## unsupported (011) thin film of polar orthorhombic HfO2 (space group Pmn21) with a thickness of 5 metal-atom layers, indexed on a 3.4 × 5.1 × 3.8 Å cell, with 2 × (O replaced by 2 F) on each face per 43 Å² cell, faces named by its polarization as cut
LDA on r2SCAN+rVV10 geometries results
remark: not checked against measurements
relative energy of the parent bulk polymorph, referenced to bulk monoclinic P21/c: 101.0 meV per cation